Computed values

carbon [Fd-3m], Ar at an interstitial site by DFT (r2SCAN) => minimum Ar–C interatomic distance in charge state +2 1.60 Å, minimum Ar–C interatomic distance in charge state +1 1.51 Å, minimum Ar–C interatomic distance in charge state 0 1.46 Å